Computed values

* TiN(100) (clean surface), tricarbonyl(trimethylenemethane)ruthenium adsorbed on a full inhibitor layer of butylsilane (bound by SiH3(nBu) → SiC4H11* + ½ H2; 5.6 per nm²), less one molecule per cell,, 1.78 nm² supercell, gas pressure 10 Pa: transition-state theory on optB88-vdW//r2SCAN+rVV10 (remark: not checked against measurements; with estimated vibrations) log10 θ$_{eq}$ of the intact molecule at 250 °C, neglecting reactions -7.6
* Ru(0001) (clean surface), bis(cyclopentadienyl)nickel adsorbed on a full inhibitor layer of aniline (bound by aniline → C6H6N* + ½ H2; 1.9 per nm²), 1.57 nm² supercell, gas pressure 10 Pa: transition-state theory on optB88-vdW//r2SCAN+rVV10 (remark: not checked against measurements; with estimated vibrations) log10 θ$_{eq}$ of the intact molecule at 250 °C, neglecting reactions -4.4